Computed values

| compound | space group | case | method | mean atomic volume [Å³/atom] |
|---|---|---|---|---|
| LaFeSi | P4/nmm | +1.5% biaxial strain in the (100) plane | PBEsol | 19.6 |
| In3Al2Sb3As2 | Cm | -1% biaxial strain in the (001) plane | MACE-MPA-0 (machine-learned potential) | 30.2 |